{"formula": "dried amorphous SiO2, with strained, exposed Si and 1.4 free OH per nm²", "case": "reaction SnCl4 → SnCl3* + Cl* (opening one of the surface's Si-O bonds), 1.45 nm² cell", "xc": "HSE06-D3(BJ)//r2SCAN+rVV10", "remark": "r2SCAN+rVV10 missed its lab check on barriers; an unconfirmed saddle; one patch of a glass that a learned potential made; the slab has a lower form", "activation barrier relative to the adsorbed state [eV]": 0.63, "energy of the transition state with respect to the separated reactants [eV]": -0.33}
{"formula": "InGaZnO4 (amorphous, low density, 5.53 g/cm³)", "case": "Ga atom (bonded to 4 O; 4.00 Å from the defect) at an O vacancy (charge 0; the missing O was bonded to 1 In, 1 Ga and 2 Zn; nearest metals In at 1.9 Å, Zn at 2.0 Å, Zn at 2.2 Å, Ga at 2.3 Å and Zn at 3.6 Å)", "xc": "HSE06 on r2SCAN geometries", "remark": "such values missed their lab check; a learned potential made the glass", "C_Q (e²qQ/h) of ⁷¹Ga [MHz]": 14.9}